When Os on Ga's site in wurtzite GaN (space group P63mc) (charge 0, spin 1/2, about Cs symmetry, nucleus: Ga with 4 N at 1.95 to 1.96 Å, 3.19 Å from the atom with the most spin, mean of 2 alike) is calculated with r2SCAN on HSE06 geometries (remark: the isotropic part lacks core polarization; in a test radical the isotropic part was over 25% off the all-electron value), the Fermi contact term for ⁶⁹Ga is 8.26 MHz and the dipolar hyperfine coupling T(⁶⁹Ga) (A∥ = A_iso + 2T) is -0.40 MHz.